DFT results

With scalar-relativistic Hartree-Fock, we obtain for a single gas-phase pair of neutral Si and Ru atoms (pair energy minus the sum of the isolated-atom energies, lowest state found) (remark: not checked against measurements) an interaction energy (0.5 Å apart) of 1162.1 eV, an interaction energy (0.6 Å apart) of 664.5 eV, an interaction energy (0.7 Å apart) of 405.2 eV, an interaction energy (0.8 Å apart) of 255.6 eV, an interaction energy (0.9 Å apart) of 162.3 eV and an interaction energy (1 Å apart) of 102.3 eV.
With r2SCAN with a full core hole, we obtain for an O atom (neighbours In at 2.16 Å (which has 6 O), In at 2.17 Å (6 O), In at 2.25 Å (5 O), In at 2.45 Å (6 O)) in amorphous oxide with a metal composition of In:Ga:Zn = 4:1:1 (defect-free quenched configuration #3, spectral broadening 1 eV, measured ZnO peak used as the energy calibration standard) (remark: not checked against measurements; a learned potential made the glass) a peak cross-section of the O K-edge absorption (1st of 3 peaks) of 1.26 Mb, a peak cross-section of the O K-edge absorption (2nd of 3 peaks) of 0.81 Mb and a peak cross-section of the O K-edge absorption (3rd of 3 peaks) of 0.37 Mb.
Calculations on the (311) twin boundary of C54-type TiSi₂ (with a the shortest axis and c the longest) with r²SCAN (remark: not checked against measurements) yield a work of separation of 2.75 J/m².
Calculations on the reaction SiH3N(CH3)2* → SiH2N(CH3)2* + H* on Si-terminated IrSi(011) (axes b < a < c) with rev-vdW-DF2 (remark: it probably has a faster way to split; the saddle is mainly another motion than the bond's breaking) yield a Si-H distance in the transition state (breaking bond) of 1.53 Å, a magnitude of the transition state's imaginary frequency (rigid slab) of 38 cm-1, a net Bader charge on the adsorbate in the transition state of -0.05 e and a zero-point correction to the forward barrier of -0.02 eV.
With rev-vdW-DF2, we obtain for MoO(OH) adsorbed on the Si-terminated Mo₅Si₃(110) surface (remark: this method missed its lab check) a formation energy (against Mo(s), H2O(g) and H2(g)) of -0.98 eV.
With LDA, we obtain for scandium-doped wurtzite GaN (25% of cation sites) ((0001) film, 0% biaxial strain, one Ga₃₆Sc₁₂N₄₈ SQS, single-domain) (remark: the same calculation in r2SCAN+rVV10 missed its lab check) a piezoelectric constant d33,f of a clamped film (along its normal) of 5.88 pm/V.
With PBE0-D3(BJ)/SMD//B3LYP-D4, we obtain for the aqueous cleavage of the Zn-O bond of Zn(OH)(H2O)2-OZn(OH)(H2O)2 (a cluster model of an oxide of In, Ga, Zn or Sn, such as IGZO or ITO) by water (helped by NH3) (hydrolysis in 1 M etchant with 3 extra explicit solvent waters) (remark: this method missed its lab check; the change with temperature is unreliable; the metal has fewer neighbors than in many solids, so may react far more easily than its film; the metal may hold too few waters; ωB97M-V's barriers on metals are below measured ones; forms with a further bridge, which can be much lower, were left out) a log10 of the Eyring rate per bond in s⁻¹ (80 °C, 1 mol/L of etchant) of 2.4.
With ωB97M-V//ωB97X-D3(BJ), we obtain for the gas-phase dissociation IrHCl3 → IrCl3 + H (remark: not checked against measurements) a bond dissociation energy at 0 K of 2.61 eV.
With r²SCAN, we obtain for Co_i in amorphous Si₃N₄ (charge: +1, configurational average over supercells) (remark: a learned potential made the glass) a Bader charge of Co (at the transition state of migration) of 0.64 e, a net spin moment (at the transition state of migration) of 2 μB, a distance from Co to its nearest atom (at the transition state of migration) of 1.92 Å and a strain energy of the glass (at the transition state of migration) of 2.22 eV.
Calculations on an H atom (neighbours Ga at 1.67 Å (which has 3 O), Zn at 1.97 Å (3 O), In at 2.27 Å (4 O); nearest O at 2.70 and 2.80 Å) at an O vacancy holding two H (charge +2; as one H on metal and a hydroxyl; the missing O was bonded to 2 In, 1 Ga and 1 Zn; nearest metals Ga at 1.9 Å, Zn at 2.1 Å, In at 2.3 Å, In at 2.5 Å and Zn at 3.3 Å) in amorphous phase of InGaZnO₄ (3 K/ps quench) with LAK on r2SCAN geometries (remark: such values missed their lab check, which had only other elements; a learned potential made the glass) yield a quadrupole coupling C_Q of ²H of 0.052 MHz and a field-gradient asymmetry η of 0.35.
With r²SCAN, we obtain for a Zn atom (with a share of the trapped electrons; neighbours O at 1.99, 2.02 and 2.29 Å; nearest metal Ga at 2.51 Å; 1.57 Å from the defect) at an O vacancy (charge 0; the missing O was bonded to 2 Ga and 1 Zn; nearest metals Zn at 1.6 Å, Ga at 1.6 Å, Ga at 2.7 Å, Zn at 3.7 Å and Ga at 3.7 Å) in a-GaZnO (Ga:Zn = 1:1) (remark: a learned potential made the glass) a gain of s electrons in the atom's sphere (relative to the same atom without the defect) of 0.07.
With ωB97M-V//ωB97X-D3(BJ), we obtain for the gas-phase dissociation Rh(CNMe)⁻ → Rh + CNMe⁻ (as loosely held pieces) (CNMe: methyl isocyanide) (remark: not checked against measurements; unsure, as CCSD(T) disagrees; a ground state's spin is unsure; an atom's spin-orbit lowering may be too small) a dissociation energy at 0 K of 2.73 eV.
With GGA-PBEsol, we obtain for tetragonal ZrO₂:Sc,V (P42/nmc, 6.25% Sc and 6.25% V relative to all cations) (unstressed, disorder represented by a single Zr₂₈Sc₂V₂O₆₄ quasirandom cell) (remark: the same calculation in r2SCAN+rVV10 missed its lab check; the tetragonal cell is distorted, and is tetragonal only on average; the cell is held, and may deform if free) a mean static permittivity (at fixed strain) of 44.7, a lowest principal static permittivity (at fixed strain) of 24.1, a middle principal static permittivity (at fixed strain) of 45.1 and a highest principal static permittivity (at fixed strain) of 64.9.
Calculations on the gas-phase DEA reaction CHF₂CF₂CHF₂ + e⁻ → CHF₂CF₂CF₂ + H⁻ (parent molecule: 1,1,2,2,3,3-hexafluoropropane) with PBE0-D3(BJ)//ωB97X-D3(BJ) (remark: not checked against measurements) yield a thermochemical threshold energy at 0 K of 3.56 eV.
With HSE, we obtain for an O atom (bonded to 3 Al at 1.76 to 1.86 Å; 2.5 Å from the defect's centre; 2.9 Å into the amorphous Al2O3 from the interface at the N face (000-1) of Al0.25Ga0.75N) at an O vacancy (charge +2; 1.1 Å into the amorphous Al2O3 from the interface at the N face (000-1) of Al0.25Ga0.75N) in a stack of Al₂O₃/Al₀.₂₅Ga₀.₇₅N(0001) interface (remark: one small model of the interface; the glass has partly ordered; includes a wider rearrangement of the stack) an intrinsic-atomic-orbital (IAO) charge of O (ground state) of -0.89 e.
Calculations on the band of the antisymmetric C-H stretch of CH3 bonded to three Ru (one mode per cell) at the reacting site before the step Me* + H* → CH4 (earlier: CH4 dissociates at a bond to H) on clean (0001) surface of ruthenium (in-plane cell area of 1.0 nm²) with GGA-PBEsol yield a mean length of the stretching bonds of 1.141 Å.
Calculations on HfCp2Me2 adsorbed on bare β-Mo2N(001) (adsorbed as the whole molecule, 0.69 per square nanometre) with rev-vdW-DF2 (remark: partly dissociated, with a bond stretched by over 18%; the surface is metastable, as it has a lower form) yield a shortest bond from adsorbate Hf to surface Mo of 2.89 Å.
Calculations on the reaction Si-O + HCl → Si-Cl + H-O of one molecule with one Si-O bond in organosilicate glass (SiCOH) with one methyl group to three Si (modelled as Si30C10O55H30) (at one 1.62 Å bond picked as typical, with the attacked Si bonded to 4 O, and the leaving O to 2 Si at an angle of 137° to the bond) with r2SCAN+rVV10 (remark: the glass is a bond-switching model) yield a zero-point correction to the energy of the molecule beside the bond before it reacts (relative to the free gas and the empty glass) of 0.06 eV and a zero-point correction to the reaction energy (from the free gas and the empty glass) of 0.13 eV.
With r2SCAN+rVV10//rev-vdW-DF2, we obtain for the reaction AlCpI* → Al(Cp)* + I* on Al/Rh-terminated RhAl(110) (remark: the same calculation in rev-vdW-DF2 missed its lab check; the barrier may be far too high, as the path may not begin at the reactant's lowest pose) an activation barrier from the adsorbed reactant of 0.64 eV.
With r2SCAN+rVV10, we obtain for a wurtzite Zn₀.₆₇Mg₀.₃₃O(0001) film sandwiched between Ti-terminated TiN(111) electrodes under short-circuit conditions (t = 8 cation layers, cation-ordered alloy (minority species in zigzag chains), TiN (B1) strained to lattice-match the film, monodomain state) (remark: not checked against measurements; the electrode is strained by up to 6.1%; an interface reacted; carriers spilled into the film in r2SCAN+rVV10, so barriers and fields reflect a pinned band edge, not the interface) an out-of-plane zero-field polarization of the structure in the film's middle (counted from the layered hexagonal structure) of 86.8 μC/cm² and an electric displacement field in the film's middle of 90.0 μC/cm².
With rev-vdW-DF2, we obtain for (CH3)3CN adsorbed on Mo(110) precovered with 10.7 O per nm² (1.12 nm² cell) (remark: the layer has a lower arrangement that the search missed) a shortest bond from adsorbate N to surface Mo of 2.09 Å, a C-C bond length within the adsorbate of 1.53 Å and a C-N bond length within the adsorbate of 1.53 Å.
With r2SCAN+rVV10, we obtain for initially clean monoclinic HfO₂(-111) with 10.7 HBr per nm² adsorbed (surface area of 1.31 nm² per cell) (remark: a rebuilt layer, which a real surface needn't reach) a highest occupied level of the slab's upper half (relative to vacuum) of -7.41 eV and a lowest unoccupied level of the slab's upper half (relative to vacuum) of -3.81 eV.
Calculations on the reaction Al(CH3CH(CH2)CH3)3* + Ni(tmeda)Cl2* → Al(CH3CH(CH2)CH3)3Cl* + Ni(tmeda)Cl* on Al/Ni-terminated NiAl(110) (tmeda: tetramethylethylenediamine) with optB88-vdW//rev-vdW-DF2 (remark: the same calculation in rev-vdW-DF2 missed its lab check; only an estimate, as no saddle converged; the top lies below the separated reactants or products) yield an activation barrier from the separately adsorbed reactants of -0.04 eV.
With optB88-vdW//rev-vdW-DF2, we obtain for HCl* → Cl* + H* on Al-terminated RuAl(100) (remark: the same calculation in rev-vdW-DF2 missed its lab check; no saddle was found on the path) an energy of the proposed path's top above the adsorbed reactant of 0.14 eV and an energy of the proposed path's top relative to the gas-phase reactant of -0.18 eV.